Calculated properties

Within GGA-PBEsol, ordered Ga0.75Al0.25N [R-3m] (lattice fixed to that of Sc3AlN4) is found to have a mean nearest-neighbour (NN) spacing of 2.176 Å and an average distance from the Ga site to its 6 nearest neighbors of 2.199 Å.

Within r²SCAN, CuGeAsTe [R3m] (lattice fixed to that of CuSiAsTe) is found to have a mean nearest-neighbour (NN) spacing of 2.402 Å and an average distance from the Ge site to its 4 nearest neighbors of 2.533 Å.

orthorhombic Sb2Se3 [Pnma] (-3% biaxial strain in the (010) plane, other dimensions held) was studied in HSE06+D3, where its mean nearest-neighbour (NN) spacing equals 2.635 Å, its min. Se–1NN distance equals 2.591 Å and its maximum first-shell bond length around selenium equals 2.761 Å.

Within r²SCAN, Ti2CuPdAl2 [C2/m] (lattice fixed to that of Zr2CuPdAl2) is found to have a mean nearest-neighbour (NN) spacing of 2.734 Å and an average distance from the Ti site to its 16 nearest neighbors of 3.093 Å.